{"formula": "fluorinated monoclinic HfO2(001), with 7.6 bridging F per nm²", "case": "surface O atom (bonded to 2 Hf, and to Mo of the adsorbate; 0.3 Å below the adsorbate-free surface's top heavy atom) beside intact adsorbed MoO2Cl2, coverage 0.95 per nm²", "xc": "PBEsol ΔSCF on r2SCAN+rVV10 geometries", "remark": "its lab check passed, but had no case like this; one of several forms of this termination; the surface is metastable, as it has a lower form; partly dissociated, with a bond stretched by over 18%", "O 1s core-level binding energy (CLBE, from the surface's pre-adsorption vacuum level, aligned to one measured peak) [eV]": 537.05, "O 1s BE shift from the substrate signal [eV]": 0.53}
{"formula": "hydroxylated α-Al2O3(0001), with 15.3 bridging OH per nm²", "case": "O atom (bonded to C and Hf; accepting an H bond from O; one of 4 alike) of intact adsorbed Hf(OEt)4, coverage 0.73 per nm²", "xc": "PBEsol ΔSCF on r2SCAN+rVV10 geometries", "remark": "its lab check passed, but had no case like this", "O 1s core-level binding energy (CLBE, from the surface's pre-adsorption vacuum level, aligned to one measured peak) [eV]": 535.93, "O 1s BE shift from the substrate signal [eV]": 1.59}
{"formula": "α-cristobalite SiO₂(101) slab with single (Q3) silanols at a coverage of 4.9 nm⁻²", "case": "O atom (in Cl3H2HfO3Zr; bonded to H and Hf; accepting an H bond from O) of the adsorbed product of the step Hf-O-H* + ZrCl4 → Hf-O-ZrCl3* + HCl (earlier: HfCl4 binds at O-H and loses Cl as HCl, then H2O replaces the grafted group's Cl with OH, releasing HCl (three times)), at a coverage of 0.61/nm²", "xc": "HSE06 ΔSCF on r2SCAN+rVV10 geometries", "remark": "its lab check passed, but had no case like this; the product may have lower forms", "O 1s core-level binding energy (CLBE, from the surface's pre-adsorption vacuum level, aligned to one measured peak) [eV]": 538.18, "O 1s BE shift from the substrate signal [eV]": 0.23}
{"formula": "silicon (100) surface in the 2×1 reconstruction with one chlorine atom bonded to each dimer atom", "case": "O atom (bonded to 2 Si of the surface) of reacted H2O2 (split into H2O (with no bond to the surface) and O (on Si)), at a coverage of 0.85/nm²", "xc": "HSE06 ΔSCF on r2SCAN+rVV10 geometries", "remark": "other products may be lower", "O 1s core-level binding energy (CLBE, from the surface's pre-adsorption vacuum level, aligned to one measured peak) [eV]": 536.97}